We ran PBEsol on O-site As in corundum (Al₂O₃) (neutral charge state with 1 unpaired electron) and found that its distance from As to Al (the 2 nearest Al) is 2.15 Å, its stretching force constant between As and Al (the 2 nearest Al) is 19.4 eV/Å², its distance from As to Al (the 3rd to 4th nearest Al) is 2.28 Å and its stretching force constant between As and Al (the 3rd to 4th nearest Al) is 10.5 eV/Å².